Computed values

According to HSE06 hybrid DFT, Au5 Hf1 Zn4(110) surface (P4/mmm) (8.8 Å film) (remark: doubtful: it includes the strain energy of another functional's geometry) has an E_surf of 1.03 J/m2.
At the DFT (PBEsol) level, Al4 Cu2 Rh1 (Cmmm) shows a unit cell dimension a of 6.077 Å, a lattice constant b of 8.063 Å and a unit-cell edge length c of 4.049 Å.
At the HLE17 level, Hf2 Sb1(001) surface (I4/mmm) (9.4 Å film) shows an electronic DOS in a window of about ±0.2 eV centered on the Fermi energy of 1.414 states/eV per atom.
According to MACE-MPA-0 (machine-learned potential), a Ge dopant on an Al site (Ge_Al) in Ag2 Al1 Te4 Zn1 (I-4) (1 in 4) has a substitutional energy of 0.84 eV.